DFT results

| Formula | Case | Theory | Remark | Result |
|---|---|---|---|---|
| slab model of the orthorhombic Pca21 ZrO2 (001) surface (free-standing, 3 cation layers) | polar axis c, bare, faces named by its polarization as cut | r2SCAN+rVV10 | this method missed its lab check; the film left that phase as it relaxed, and what it became depends on the search | change from the bulk in the spacing between cation layers 1 and 2 (counted from the polarization's positive face) 7.5 %; change from the bulk in the spacing between cation layers 2 and 3 (counted from the polarization's positive face) 7.4 % |
| slab model of the orthorhombic Pca21 HfO2 (001) surface (free-standing, 6 cation layers) | polar axis c, 1×2 cell, with 3 × (F⁻ added on the positive face and O replaced by F on the negative face) per 52 Å² cell | r2SCAN+rVV10 | not checked against measurements; it may have no barrier to the lower form; only metastable | change from the bulk in the spacing between cation layers 1 and 2 (counted from the polarization's positive face) -0.2 %; change from the bulk in the spacing between cation layers 2 and 3 (counted from the polarization's positive face) 0.2 %; change from the bulk in the spacing between cation layers 3 and 4 (counted from the polarization's positive face) 0.2 %; change from the bulk in the spacing between cation layers 4 and 5 (counted from the polarization's positive face) 0.5 %; change from the bulk in the spacing between cation layers 5 and 6 (counted from the polarization's positive face) -0.3 % |
| isolated slab with 6 metal-atom layers built from bulk P42/nmc Hf0.5Zr0.5O2 in the (001) orientation | indexed on a 3.6 × 3.6 × 5.2 Å cell, Hf and Zr in alternate planes, at -3% biaxial strain, bare | r2SCAN+rVV10 | this method missed its lab check | change from the bulk in the spacing between cation layers 1 and 2 (counted from the surface, mean of both faces) 2.0 %; change from the bulk in the spacing between cation layers 2 and 3 (counted from the surface, mean of both faces) 0.8 %; change from the bulk in the spacing between cation layers 3 and 4 (counted from the surface, mean of both faces) 0.5 % |